{"compound": "indium trichloride (InCl₃)", "space_group": "C2/m", "method": "r2SCAN+rVV10", "cohesive energy [eV per atom]": 3.11, "observed": "cohesive energy = 2.92 eV per atom (heats of formation)"}